Formula & Symmetry & System & Functional & Remark & Result \\
\hline
amorphous InGaZnO_x (In/Ga/Zn molar ratio 1/2/1) & - & O atom (neighbours Ga at 1.83 Å (which has 4 O), Ga at 1.86 Å (4 O), In at 2.14 Å (6 O)), non-defective cell, melt-quench realization 6 & r²SCAN & not checked against measurements; a learned potential made the glass & O 1s binding energy shift without final-state effects, relative to the O average in the defect-free film -0.26 eV \\
gas-phase dissociation MgCp(NEt2)⁺ → MgCp⁺ + NEt2 & - & - & ωB97M-V//ωB97X-D3(BJ) & not checked against measurements & ΔE of dissociation at 0 K 2.78 eV \\
cubic yttrium oxide & - & Ni-for-Y substitution, charge -2, spin 1/2, on the Y site with 6 O at a mean 2.28 Å, about C1 symmetry, nucleus: O with 1 Ni at 2.01 Å and 3 Y at 2.22 to 2.31 Å, 2.01 Å from the atom with the most spin & PBEsol on HSE06 geometries & - & ¹⁷O A_iso -10.5 MHz; A_dip(¹⁷O) (A∥ = A_iso + 2A_dip) -4.85 MHz; electric quadrupole interaction constant eQV_zz/h of O-17 -2.58 MHz; integrated spin magnetization in the atom's Voronoi volume 0.025 electrons \\
Pd2Al3 & P-3m1 & D5₁₃ lattice, sheared in [-12-10] on (10-11) with the cell free to relax all other stresses & r²SCAN & the indices depend on the axes' setting, which may be turned 180° about c from the usual one; past the first instability in r2SCAN & strain normal to the shear plane at 24.5% shear strain 0.1 %; strain normal to the shear plane at 25.7% shear strain 0.0 %; strain normal to the shear plane at 28% shear strain -0.3 %; strain normal to the shear plane at 31.5% shear strain -0.5 % \\
a shorted capacitor of polar (Pca21) Hf0.5Zr0.5O2 (001) between N-ended TiN(111) electrodes & - & 8 cation planes thick, ordered alloy, rock-salt TiN strained to fit the film, abrupt single-domain model, polarization counted from cubic fluorite, with 1 O added for each outermost cation at its top interface, polarized away from the top interface & PBEsol on r2SCAN+rVV10 geometries & the same calculation in HSE06 missed its lab check; an electrode reconstructed; sensitive to spin & Schottky barrier for electrons ΦBn (P away from the contact) 3.37 eV; electron SBH at the interface on the head side of the polarization vector 3.93 eV; Φp (P pointing away from the interface) 0.69 eV; depth of the valence-band maximum below the electrode Fermi level (P toward the interface) 0.13 eV \\
monoclinic P21/c ZrO2 doped with 6.25% Ce on the cation sites & - & in-plane lattice fixed to the polar phase's (111) plane at +1% biaxial strain, most stable orientation of this phase, one Zr30Ce2O64 special quasirandom structure & r2SCAN+rVV10 & - & average biaxial film stress σf (compressive negative) -4.3 GPa \\
an extra Ga atom in amorphous ZrB2 & - & relaxed from the largest voids, mean over sites & r²SCAN & a learned potential made the glass & q_Bader(Ga) at the energy minimum -0.14 e; Bader volume of Ga at rest 14.3 Å^3; Ga magmom, relaxed site 0 μ_B; equilibrium distance between Ga and the closest atom 2.14 Å \\
step in which adsorbed MoF5 and adsorbed SiCl3 react to give adsorbed MoF4 and adsorbed SiCl3F on Si-terminated Mo5Si3(110) & - & - & r2SCAN+rVV10//rev-vdW-DF2 & the same calculation in rev-vdW-DF2 missed its lab check; a much lower path may exist; further bonds break past the saddle & activation energy Ea (reference: reactants adsorbed separately) 1.63 eV \\
OH-terminated α-cristobalite SiO2(101) with 4.9 single Si-OH groups per nm² & - & band of the O-H stretch of weakly hydrogen-bonded OH bonded to Si (the 3rd highest in wavenumber of 3 such; one mode per cell) at the reacting site after the step Zr-O-H* + HfCl4 → Zr-O-HfCl3* + HCl (earlier: ZrCl4 binds at O-H and loses Cl as HCl, then H2O replaces the grafted group's Cl with OH, releasing HCl (three times)), slab model with a cell area of 1.6 nm² & GGA-PBEsol & not checked against measurements; the product may have lower forms & out-of-plane IR intensity per cell 340 km/mol \\
Pt at the Σ3 (112)[1-10] symmetric tilt grain boundary in fcc Rh & - & substituting on the most compressed Rh site, one solute atom per 0.71 nm² & r²SCAN & this method missed its lab check & segregation energy from substitutional solution in bulk rhodium (negative when the solute is bound) 0.02 eV \\
non-crystalline HfO2 carrying 6.7 fluorine atoms per nm² of surface & - & surface Hf atom (bonded to 3 O and 4 F, and to N of the adsorbate; 2.7 Å below the adsorbate-free surface's top heavy atom) beside intact adsorbed N2, 0.84 nm⁻² coverage & HSE06 ΔSCF on r2SCAN+rVV10 geometries & its lab check passed, but had no case like this; one small patch, and a learned potential made the glass; the surface is metastable, as it has a lower form; less sure for a transition metal in a compound & Hf 4f7/2 chemical shift referenced to the substrate's own Hf 4f7/2 line 0.98 eV \\
Ge at the Σ17 (410)[001] symmetric tilt grain boundary in fcc Cu & - & substituting on the most open Cu site, one solute atom per 0.79 nm² & r²SCAN & this method missed its lab check & segregation energy from substitutional solution in bulk copper (negative when the solute is bound) -0.15 eV \\